* AgAsSe2 (No. 166), at p = 2 GPa: DFT (r2SCAN) change in volume -2.586 %
* CuBiAsCl (No. 160), at p = 2 GPa: PBE+D3(BJ) change in volume -5.144 %
* ZrSi4C3Ge2 (No. 160), at p = 6 GPa: DFT-PBEsol (remark: doubtful: the cells may differ in a second way, such as a distortion that only some of them made, so their differences needn't come from the stated change) change in volume -4.826 %
* FeGa2Te4 (No. 111), at p = 1.5 GPa: DFT-PBE change in volume -4.336 %
* C36 NbCo2 (No. 194), at p = 10 GPa: DFT (r2SCAN) change in volume -3.569 %
* rhombohedral SbI3, at p = 2 GPa: PBE+D3(BJ) change in volume -10.09 %
* WMo (No. 166), at p = 3 GPa: DFT-PBEsol change in volume -1.076 %
* CaCu2O2 (I41/amd), at 20 GPa: DFT-PBE change in volume -17.06 %
* AsF5 (No. 87), at p = 1 GPa: PBE+D3(BJ) change in volume -6.633 %
* Y2AgGa (No. 123), at p = 6 GPa: DFT-PBEsol change in volume -6.778 %
* MgCd2Mn3Te6 (No. 123), at p = 2 GPa: DFT-PBEsol change in volume -3.479 %
* Ba3Mg2Bi3 (P-4m2), at 3 GPa: DFT-PBE change in volume -11.84 %
* Bi2Sr2MgCu2O8 (No. 139), at p = 6 GPa: PBE+D3(BJ) change in volume -5.510 %
* Li2TaNbO6 (P4/m), at 2 GPa: DFT-PBEsol change in volume -1.265 %
* Ta3V3GaGe (No. 146), at p = 5 GPa: DFT-PBEsol change in volume -2.447 %
* nickeline (NiAs) (No. 194), at p = 5 GPa: DFT-PBEsol change in volume -2.962 %
* K3NaCrCl6 (No. 166), at p = 8 GPa: DFT (r2SCAN) change in volume -22.28 %
* HgCuAs (No. 129), at p = 1.5 GPa: DFT-PBE change in volume -2.256 %
* WSbI (P-6m2), at 3 GPa: rev-vdW-DF2 change in volume -4.912 %
* AgCuS (P4/nmm), at 12 GPa: DFT-PBEsol change in volume -8.888 %
* Ti2V2AlN3 (No. 186), at p = 4 GPa: DFT-PBE change in volume -1.834 %
* Pb3HgSnS5 (No. 107), at p = 4 GPa: DFT-PBEsol change in volume -5.816 %
* H4ScNF4 (No. 140), at p = 4 GPa: r²SCAN+D3(BJ) change in volume -7.198 %
* Ni2Ge (P63/mmc), at 3 GPa: DFT (r2SCAN) change in volume -1.469 %